| crystal | symmetry | system | theory | remark | result |
|---|---|---|---|---|---|
| amorphous SiO2 with 4.1×10¹⁴ OH/cm² | - | reaction O-H* + AlMe2(OiPr) → O-AlMe(OiPr)* + CH4 (AlMe2(OiPr) = isopropoxodimethylaluminium) at a full inhibitor layer of acetic acid (bound by AcOH + OH* → C2H3O2* + H2O; 3.4 per nm²), less one molecule per cell,, 1.45 nm² periodic slab model | HSE06-D3(BJ)//r²SCAN+rVV10 | not checked against measurements; one patch of a glass that a learned potential made; the slab has a lower form | E_TS − E(separated reactants) -0.58 eV; transition-state energy relative to the adsorbed state 0.81 eV; shift of the transition-state energy by the inhibitor, inhibited less uninhibited surface, each at its best site 0.54 eV; ΔE_rxn (separated reactants → adsorbed products) -2.29 eV; reaction energy to the fully separated products, referenced to the separated reactants -2.52 eV |
| amorphous 3:1:2 indium-gallium-zinc oxide | - | Zn atom (bonded to 5 O; 3.87 Å from the defect) at interstitial H (charge -1; as a hydroxyl; nearest metals In at 2.6 Å, In at 2.6 Å, Ga at 2.7 Å, Zn at 2.8 Å and In at 3.1 Å) | HSE06 on r²SCAN geometries | such values missed their lab check; a learned potential made the glass; it may ionize in a larger cell; metals trap two of the electrons, and in HSE06 such forms are almost never as stable as charge +1 | nuclear quadrupole coupling constant C_Q of ⁶⁷Zn 26.8 MHz |
| C6H6 adsorbed on the Cu(111) surface | - | - | optB88-vdW//rev-vdW-DF2 | the same calculation in rev-vdW-DF2 missed its lab check | adsorption energy (negative values indicate binding) -0.68 eV; ΔE_form (ref. CH4(g) and H2(g)) 5.60 eV |
| pair of neutral O and La atoms in vacuum | - | lowest electronic state found, relative to the separated-atom limit | scalar-relativistic PBE0 | not checked against measurements; the basis may hold a barely bound electron too tightly | two-body interaction energy at 0.35 Å separation 2288.2 eV |
| reaction Rh(C2H4)2(Cp)* + O* → Rh(C2H4)2* + cyclo[CH(O)CHCHCHCH]* on Rh(111) | - | - | r²SCAN+rVV10//rev-vdW-DF2 | this method puts whole depositions too far uphill; the slab's lower magnetic state isn't used | reaction energy for separately adsorbed reactants and products -1.00 eV |
| non-crystalline InGaZnO4 | - | Zn atom (with a share of the trapped electrons; neighbours O at 1.95, 2.00 and 2.14 Å; nearest metal Zn at 2.48 Å; 3.54 Å from the defect) at interstitial H (charge -1; as a hydroxyl; nearest metals Zn at 2.3 Å, In at 2.4 Å, Zn at 2.4 Å, Zn at 2.5 Å and Zn at 2.8 Å) | HSE06 on r²SCAN geometries | such values missed their lab check; a learned potential made the glass; it may ionize in a larger cell; metals trap two of the electrons, and in HSE06 such forms are almost never as stable as charge +1; includes a lasting rearrangement of the glass | nuclear quadrupole coupling constant C_Q of ⁶⁷Zn 20.8 MHz; quadrupolar asymmetry parameter η_Q 0.62 |
| XeF2/fluorinated α-Al2O3(0001) (15.3 bridging F nm⁻²) | - | undissociated, 0.73 molecules/nm² | r²SCAN+rVV10 | - | surface deformation energy 0.01 eV; adsorbate deformation energy 0.00 eV; interaction energy between the distorted adsorbate and distorted surface -0.28 eV; nonlocal correlation contribution to the adsorption energy (dispersion) -0.18 eV; ΔZPVE upon adsorption 0.01 eV; highest harmonic wavenumber of the adsorbate 540 cm-1 |
| wurtzite-type AlN with zinc substituted on 16.7% and tantalum on 8.33% of the cation sites | - | zero pressure, one Al36Zn8Ta4N48 SQS | r²SCAN+rVV10 | - | longitudinal sound velocity v_33^D 8.73 km s⁻¹ |
| N on O's site in amorphous In-Ga-Zn oxide (In:Ga:Zn = 10:1:1) | - | at an O site originally bonded to In at 2.15 Å, In at 2.15 Å, In at 2.21 Å, In at 2.21 Å | DD-PBE0 | a learned potential made the glass; not checked against measurements, and a related check on crystals missed; one site in one model | ΔE for filling V_O with ½N2 (q = 0 → -1, E_F = E_CBM, negative if favorable) -0.13 eV; ΔE for filling V_O with ½N2 (q = +2 → -1, E_F = E_CBM, negative if favorable) -1.03 eV |
| amorphous 5:1:6 indium-gallium-zinc oxide | - | O atom (of a hydroxyl; neighbours Zn at 2.03 Å (which has 6 O), In at 2.16 Å (5 O); H at 0.968 Å; 0.97 Å from the defect) at interstitial H (charge -1; as a hydroxyl; nearest metals Zn at 2.5 Å, In at 2.6 Å, In at 2.6 Å, Ga at 2.7 Å and Zn at 2.9 Å) | LAK on r²SCAN geometries | such values missed their lab check; a learned potential made the glass; it may ionize in a larger cell; metals trap two of the electrons, and in HSE06 such forms are almost never as stable as charge +1 | ¹⁷O C_Q -7.01 MHz; quadrupolar asymmetry parameter η_Q 0.39 |
| RhAl | Pm-3m | Ru on Rh's site | r2SCAN meta-GGA | not checked against measurements | formation energy above that of the most favorable Ru site, at the Rh-rich extreme where the formation energy of a native defect falls to zero 0.00 eV; formation energy above that of the most favorable Ru site, at the Al-rich extreme where the formation energy of a native defect falls to zero 0.00 eV; E_f − E_f,min for Ru sites at mid-range chemical potentials 0.00 eV |
| C | Fd-3m | in shear on (001) along [100], other stresses relaxed | r2SCAN meta-GGA | - | C–C distance for the most elongated C–C neighbor pair under 17.5% shear strain 1.647 angstrom; C–C distance for the most elongated C–C neighbor pair under 21% shear strain 1.674 angstrom; C–C distance for the most elongated C–C neighbor pair under 24.5% shear strain 1.703 angstrom; C–C distance for the most elongated C–C neighbor pair under 28% shear strain 1.736 angstrom |
| Si–O bond-breaking reaction of the SiO2 model cluster Si(OH)F2-OSiH3 with HF and H3PO4 in water | - | associative mechanism, 3 additional explicit waters, preformed etchant complex at 1 mol/L | ωB97M-V/SMD//B3LYP-D4 | this method missed its lab check; the change with temperature is unreliable | effective activation Gibbs energy at 80 °C (maximum rise above the lowest preceding minimum, reactants included) 57.6 kJ mol⁻¹; log10 of the reaction rate per bond in 1/s from the Eyring equation at 80 °C with the preassociated etchant complex at 1 M 4.3; effective activation Gibbs energy at 160 °C (maximum rise above the lowest preceding minimum, reactants included) 74.4 kJ mol⁻¹; log10 of the reaction rate per bond in 1/s from the Eyring equation at 160 °C with the preassociated etchant complex at 1 M 4.0 |
| β-Ga2O3 | C2/m | Si on Ga's site next to interstitial O, charge 0, spin 1/2, on the Ga site with 4 O at a mean 1.84 Å, about C1 symmetry, nucleus: Si with 5 O at 1.69 to 1.76 Å, part of the defect, 1.7 Å from the atom with the most spin | HSE06 hybrid DFT | this charge is never the stable one; the isotropic part lacks core polarization | ²⁹Si principal hyperfine coupling constant (smallest in magnitude) 34.1 MHz; ²⁹Si A-tensor principal component of second-largest magnitude 37.4 MHz; ²⁹Si principal hyperfine coupling constant of largest magnitude 39.3 MHz |
| gaseous GaH2F | - | name: fluorodihydridogallium | ωB97X-D3(BJ) | - | q_Hirshfeld(Ga) 0.54 e; Hirshfeld charge per H atom -0.10 e; q_Hirshfeld(F) -0.33 e |
| antimony substituted for silicon at the coincidence interface joining the silicon-terminated (111) faces of CoSi2 and 3C-SiC | - | interfacial solute density of one atom per 1.10 nm², 9:13 surface cells in coincidence at 13.9°, SiC side strained by 1.5% and 1.5% | GGA-PBEsol | not checked against measurements; an idealized interface, with no sites tried inside the SiC | E_seg at the most stable segregation site, relative to a substitutional site in bulk CoSi2 (negative if bound) -0.50 eV |